{"formula": "RuCoNiSi6", "sg": "I4mm", "case": "at 4.5 GPa", "xc": "SevenNet-0 (machine-learned potential)", "atomic volume [A^3/atom]": 13.5}
{"formula": "LiZn2O3", "sg": "No. 15", "case": "uniaxial strain ∥ [010]: -2.4%", "xc": "r²SCAN", "theoretical electronic band gap [eV]": 0.00}